Computed values

According to r2SCAN+rVV10, the reaction C3H8N* + H2O → NMe3 + OH* at a full inhibitor layer of trimethylamine (bound by NMe3 → C3H8N* + ½ H2; 3.2 per nm²) on clean Ru(0001) (1.57 nm² cell) has a Bader partial charge on the reacting C atom in the transition-state structure of -0.02 e, a Bader partial charge on the reacting N atom in the transition-state structure of -1.01 e, a Bader partial charge on the reacting O atom in the transition-state structure of -1.15 e and a Bader partial charge on the reacting H atom in the transition-state structure of 0.43 e.